Computed values

- Cd₄BeTe₅ in I-4, tetragonal, (110) slab, outermost layer a half layer of Te, subsurface Cd: r2SCAN+rVV10 occupied surface-state level above the bulk VBM 0.66 eV, mean in-plane tensile surface stress 0.2 N/m
- RbInS₂ in C2/c, monoclinic, (110) slab, outermost layer In, subsurface 2 S and S: r2SCAN+rVV10 occupied surface-state level above the bulk VBM 0.61 eV, mean in-plane tensile surface stress -0.1 N/m
- Zn₃Ta₂O₈ in C2/c, monoclinic, (110) slab, outermost layer 2 O, subsurface Zn: DFT-r2SCAN occupied surface-state level above the bulk VBM 0.15 eV, mean in-plane tensile surface stress -0.2 N/m
- SrZnPF in P4/nmm, tetragonal, (102) slab, outermost layer ZnF, subsurface SrP: DFT-r2SCAN occupied surface-state level above the bulk VBM 0.15 eV, mean in-plane tensile surface stress 1.1 N/m
- Cu[B(OH)4]Cl in P4/n, (001) surface, ending in Cl over 4 H: DFT-r2SCAN occupied surface-state level above the bulk VBM 0.10 eV, mean in-plane tensile surface stress 0.1 N/m
- Ca4Al2Si2O11 in C2, (100) surface, ending in half a plane of O over Ca: DFT-r2SCAN occupied surface-state level above the bulk VBM 0.62 eV, surface LUMO depth below the bulk conduction band minimum 0.29 eV, mean in-plane tensile surface stress 0.4 N/m
- GaZr₂(PO₄)₃ in R-3c, rhombohedral, (01-12) slab, outermost layer a half layer of GaO₂, subsurface PO₂: DFT-r2SCAN occupied surface-state level above the bulk VBM 0.78 eV, mean in-plane tensile surface stress 1.1 N/m
- YPO₄ in P2₁/c, monoclinic, (011) slab, outermost layer O, subsurface O and YP: DFT-r2SCAN occupied surface-state level above the bulk VBM 0.27 eV, mean in-plane tensile surface stress 1.9 N/m
- ferroelectric KH₂PO₄, (110) slab, outermost layer H, subsurface HO₂: DFT-r2SCAN occupied surface-state level above the bulk VBM 0.36 eV, surface LUMO depth below the bulk conduction band minimum 0.13 eV, mean in-plane tensile surface stress 0.1 N/m
- BaGeTeO6 in P-6c2, (0001) surface, ending in half a plane of Ba over 3 O: DFT-r2SCAN occupied surface-state level above the bulk VBM 0.12 eV, mean in-plane tensile surface stress -0.6 N/m
- FeCrO3 in R-3, (10-11) surface, ending in O over Fe: r2SCAN+U occupied surface-state level above the bulk VBM 0.86 eV, mean in-plane tensile surface stress 0.5 N/m
- Rh2O3(II)-type Fe2O3 in Pbcn, (100) surface, ending in O over Fe: r2SCAN+U occupied surface-state level above the bulk VBM 0.26 eV, mean in-plane tensile surface stress -1.1 N/m
- YP₅O₁₄ in C2/c, monoclinic, (11-1) slab, outermost layer O, subsurface a half layer of O, 2 O and PO: DFT-r2SCAN occupied surface-state level above the bulk VBM 1.49 eV, surface LUMO depth below the bulk conduction band minimum 1.45 eV, mean in-plane tensile surface stress 0.6 N/m
- ZnTiN₂ in Pna2₁, orthorhombic, (100) slab, outermost layer ZnTiN₂, subsurface ZnTiN₂: DFT-r2SCAN occupied surface-state level above the bulk VBM 0.31 eV, surface LUMO depth below the bulk conduction band minimum 0.66 eV, mean in-plane tensile surface stress -0.2 N/m
- Ruddlesden–Popper Ba₃Sn₂O₇, (001) slab, outermost layer O, subsurface Ba: DFT-r2SCAN occupied surface-state level above the bulk VBM 0.11 eV, mean in-plane tensile surface stress 1.3 N/m
- CrBO3 in R-3c, (10-14) surface, ending in O over CrBO: r2SCAN+U occupied surface-state level above the bulk VBM 0.22 eV, surface LUMO depth below the bulk conduction band minimum 0.37 eV, mean in-plane tensile surface stress 1.4 N/m
- GeSe2 in Fdd2, (100) surface, ending in half a plane of Ge over Se: r2SCAN+rVV10 occupied surface-state level above the bulk VBM 0.54 eV, mean in-plane tensile surface stress 0.0 N/m
- HgCd₂SeS₂ in Cmc2₁, orthorhombic, (310) slab, outermost layer HgCd₂SeS₂, subsurface HgCd₂SeS₂: r2SCAN+rVV10 occupied surface-state level above the bulk VBM 0.11 eV, mean in-plane tensile surface stress 0.1 N/m
- delta-Y₂Si₂O₇ in Pnma, orthorhombic, (010) slab, outermost layer Y, subsurface 2 O: DFT-r2SCAN occupied surface-state level above the bulk VBM 0.19 eV, surface LUMO depth below the bulk conduction band minimum 2.41 eV, mean in-plane tensile surface stress -0.8 N/m
- YCuO₃ in Pbcm, orthorhombic, (111) slab, outermost layer O, subsurface CuO₂: DFT-r2SCAN occupied surface-state level above the bulk VBM 0.34 eV, surface LUMO depth below the bulk conduction band minimum 0.24 eV, mean in-plane tensile surface stress 1.9 N/m
- BaAg₂MgV₂O₈ in P-3, trigonal, (11-20) slab, outermost layer a half layer of O, subsurface a half layer of O and O: DFT-r2SCAN occupied surface-state level above the bulk VBM 0.22 eV, surface LUMO depth below the bulk conduction band minimum 0.11 eV, mean in-plane tensile surface stress -0.2 N/m
- Mg₃ZnTe₄ in P-43m, cubic, (210) slab, outermost layer a half layer of MgZn, subsurface Te: r2SCAN+rVV10 occupied surface-state level above the bulk VBM 0.96 eV, mean in-plane tensile surface stress 0.0 N/m
- K₂PbNi(NO₂)₆ in Fm-3, cubic, (100) slab, outermost layer 2 O, subsurface a half layer of K and N: r2SCAN+U occupied surface-state level above the bulk VBM 0.49 eV, surface LUMO depth below the bulk conduction band minimum 0.23 eV, mean in-plane tensile surface stress 0.2 N/m
- Al₂TiO₅ in Cmc2₁, orthorhombic, (110) slab, outermost layer 2 O, subsurface O: DFT-r2SCAN occupied surface-state level above the bulk VBM 0.16 eV, mean in-plane tensile surface stress 2.1 N/m
- BaCaO₂ in Pnma, orthorhombic, (001) slab, outermost layer O, subsurface Ca: DFT-r2SCAN occupied surface-state level above the bulk VBM 0.10 eV, surface LUMO depth below the bulk conduction band minimum 0.14 eV, mean in-plane tensile surface stress -1.8 N/m
- Ag2CdSiSe2S2 in C2, (001) surface, ending in half a plane of Cd over Se: DFT-r2SCAN occupied surface-state level above the bulk VBM 0.14 eV, mean in-plane tensile surface stress -0.2 N/m
- GaO in P4₁2₁2, tetragonal, (001) slab, outermost layer Ga, subsurface O: DFT-r2SCAN occupied surface-state level above the bulk VBM 0.18 eV, surface LUMO depth below the bulk conduction band minimum 1.11 eV, mean in-plane tensile surface stress 1.0 N/m
- švenekite (CaH₄As₂O₈), (1-10) slab, outermost layer H, subsurface O: DFT-r2SCAN occupied surface-state level above the bulk VBM 0.47 eV, mean in-plane tensile surface stress -0.1 N/m
- antipolar orthorhombic ZrO₂, (001) slab, outermost layer O, subsurface Zr: DFT-r2SCAN occupied surface-state level above the bulk VBM 0.12 eV, mean in-plane tensile surface stress -0.2 N/m
- B1 CaTe, (110) slab, outermost layer CaTe, subsurface CaTe: r2SCAN+rVV10 occupied surface-state level above the bulk VBM 0.30 eV, mean in-plane tensile surface stress 0.6 N/m
- ScCrF6 in Fm-3m, (110) surface, ending in half a plane of F over ScCrF2: r2SCAN+U occupied surface-state level above the bulk VBM 0.82 eV, surface LUMO depth below the bulk conduction band minimum 0.28 eV, mean in-plane tensile surface stress -0.4 N/m
- Rb₂LiLa(BO₃)₂ in P2₁/c, monoclinic, (010) slab, outermost layer 2 O, subsurface B: DFT-r2SCAN occupied surface-state level above the bulk VBM 1.17 eV, surface LUMO depth below the bulk conduction band minimum 0.54 eV, mean in-plane tensile surface stress -0.1 N/m